Crystal & System & Functional & Remark & Result \\
\hline
gas-phase EI fragmentation V(O)H$_2$ + e⁻ → [V(O)H]⁺ + H + 2e⁻ & - & r2SCAN-D4//ωB97X-D3(BJ) & not checked against measurements & thermochemical threshold at 0 K 10.67 eV \\
P-4m2 Si$_3$Ge with 7.5×10²⁰ Ga atoms/cm³ occupying 6.25% of the Ge positions & ordered alloy, neutral dopants in a periodic supercell, undoped r2SCAN lattice parameters, without SOC & HSE06 on r2SCAN geometries & not checked against measurements & M$_{rms}$·V$_{cell}$ for dopant scattering of holes (q = 0.57 Å⁻¹, states 0.32 eV from E$_v$) 77 eV Å³ \\
the gas-phase dissociative electron attachment e⁻ + MgH(NHMe) → MgH + NHMe⁻ & - & CCSD(T)//ωB97X-D3(BJ) & not checked against measurements & thermochemical threshold at 0 K 2.84 eV \\
amorphous gallium-zinc oxide (1:1 Ga:Zn) & O atom (neighbours Ga at 1.84 Å (which has 4 O), Ga at 1.86 Å (4 O), Ga at 1.94 Å (3 O); 3.18 Å from the defect) at an O vacancy (charge 0; the missing O was bonded to 2 Ga and 1 Zn; nearest metals Zn at 1.6 Å, Ga at 1.6 Å, Ga at 2.7 Å, Zn at 3.7 Å and Ga at 3.7 Å) & LAK on r2SCAN geometries & such values missed their lab check; a learned potential made the glass & ¹⁷O quadrupolar coupling constant C_Q 4.68 MHz; asymmetry parameter η of the electric field gradient tensor 0.37 \\
amorphous 1:1:2 indium-gallium-zinc oxide & O atom (bonded to 2 Ga and 1 Zn at 1.82 to 2.06 Å), pristine, quenched model 2 & LAK on r2SCAN geometries & such values missed their lab check; a learned potential made the glass & ¹⁷O quadrupolar coupling constant C_Q -4.19 MHz \\
zinc-blende CSi & Si self-interstitial, ground-state structure at each charge state q & DFT-HSE06 & not checked against measurements & ΔE^f (q = +3, E$_F$ = E$_v$, hydrostatic, ΔV/V$_0$ = -1.5%) 194 meV; ΔE^f (q = +3, E$_F$ = E$_v$, hydrostatic, ΔV/V$_0$ = +1.5%) -187 meV; change in defect formation energy at -2% biaxial strain in the (001) plane, most favorable orientation, charge state +3, Fermi level at the VBM 537 meV; change in defect formation energy at +2% biaxial strain in the (001) plane, most favorable orientation, charge state +3, Fermi level at the VBM 4 meV; change in defect formation energy at -1% strain under uniaxial stress along [110] for charge state +3, most favorable orientation, Fermi level at the VBM 283 meV; change in defect formation energy at +1% strain under uniaxial stress along [110] for charge state +3, most favorable orientation, Fermi level at the VBM 15 meV \\
an adlayer of SiF on Si-terminated NiSi2(111) & 1.15 nm² cell & rev-vdW-DF2 & not checked against measurements; the surface itself rearranges & E$_f$/adsorbate (mean) at 11.3 per nm², gas references HF, SiH$_4$ and H$_2$ -1.17 eV \\
Si-N bond-breaking reaction in wet etching of silicon nitride (modeled as a Si(NHSiH$_3$)$_2$F-NHSiH$_3$ cluster) by aqueous OH⁻ with N(CH$_3$)$_4$⁺ & 3 additional explicit water molecules, 1 M preassociated etchant, associative pathway & LC-ωPBE-D3(BJ)/SMD//B3LYP-D4 & this method missed its lab check; the change with temperature is unreliable; ωB97M-V's Si-N barriers are far below those from measured etch rates & log10 of the pseudo-first-order Eyring rate constant per bond in s⁻¹ at 80 °C and 1 mol/L preassociated etchant 5.4 \\